First-principles data

| Crystal | Space group | Case | Method | Remark | Energy measured from that of the Pmc21 ordering with an unlike-pair fraction of 42% [meV per atom] |
|---|---|---|---|---|---|
| GaAl3N4 | Pmc21 | Pmc21 order with 33% unlike pairs | DFT (LDA) | doubtful: it includes the strain energy of another functional's geometry | 0.558 |